{"compound": "LiIrO2", "space_group": "P-3m1", "method": "TPSSh", "calculated bandgap [eV]": 2.77}
{"compound": "ScZr5", "space_group": "P-62m", "method": "PET-OMAD-S (machine-learned potential)", "remark": "without LO-TO splitting", "highest optical phonon frequency at Γ [cm⁻¹]": 213}
{"compound": "TaIr2Cu", "space_group": "P4/mmm", "method": "GGA-PBEsol", "lowest zone-centre optic mode frequency (negative when imaginary) [cm⁻¹]": 95.96, "phonon-limited basal-plane resistivity at room temperature [μΩ cm]": 10.56, "c-axis electron-phonon resistivity at room temperature [μΩ cm]": 13.44, "electron-phonon coupling constant λ": 0.140, "electron MFP at room temperature [nm]": 26.59}
{"compound": "YScCuAg", "space_group": "P4mm", "system": "on the lattice of YScAuAg", "method": "SCAN+rVV10", "average DOS within approximately ±0.2 eV of the Fermi level [states/eV per atom]": 0.642, "Fermi velocity averaged over the Fermi surface [10⁵ m/s]": 4.609}
{"compound": "CeAgO", "space_group": "P4/nmm", "method": "HSE", "mean atomic volume [Å3/atom]": 20.9}
{"compound": "Bi2O2S", "space_group": "Pnnm", "system": "uniaxially strained by +1% along [001]", "method": "HSE", "longest S bond length in the first coordination shell [Å]": 3.904}
{"compound": "Ti2Li", "space_group": "I4/mmm", "method": "GGA-PBEsol", "lowest zone-centre optic mode frequency (negative when imaginary) [cm⁻¹]": 150.1}
{"compound": "Ta4Cu", "space_group": "Fmmm", "method": "EAM (force field)", "remark": "doubtful: it relaxed to a cell whose proportions differ from the given one's by over 8%; without LO-TO splitting", "highest optical phonon frequency at Γ [cm⁻¹]": 193}
{"compound": "Ta8Al2SiGe", "space_group": "P422", "method": "LDA", "average DOS within approximately ±0.4 eV of the Fermi level [states/eV per atom]": 0.617, "E_mix (ref. Ta4AlSi and Ta4AlGe, both I422) [meV atom⁻¹]": -2.551}
{"compound": "CdSc2Zn", "space_group": "P4/mmm", "method": "r²SCAN", "ρ [g/cm^3]": 5.527, "average nearest-neighbor distance [Å]": 2.929, "average distance between Cd and its 14 nearest neighbours [Å]": 3.212}
{"compound": "Hf2SnGeO8", "space_group": "Cmmm", "method": "PET-OMAD-S (machine-learned potential)", "compression modulus [GPa]": 211}
{"compound": "δ-AuSn", "space_group": "P6_3/mmc", "system": "+2.4% equibiaxial strain in (0001)", "method": "HSE", "remark": "without LO-TO splitting", "highest optical phonon frequency at Γ [cm⁻¹]": 164}
{"compound": "TaRhFe", "space_group": "P6_3/mmc", "method": "PBEsol+DMFT", "max. long-lived d moment (PM state) [μB]": 0.392, "instantaneous d-shell moment (maximum over sites) [μB]": 1.743, "QP mass enhancement": 1.394}
{"compound": "AlInGa2As3Sb", "space_group": "Amm2", "system": "+4.5% equibiaxial strain in (001)", "method": "HISS+SOC", "mean atomic volume [Å3/atom]": 26.5}
{"compound": "Ca2GeAl", "space_group": "Cmcm", "method": "PET-OMAD-S (machine-learned potential)", "lowest zone-centre optic mode frequency (negative when imaginary) [cm⁻¹]": 103.0}
{"compound": "GeP2", "space_group": "Pa-3", "method": "r²SCAN", "mean atomic volume [Å3/atom]": 17.7}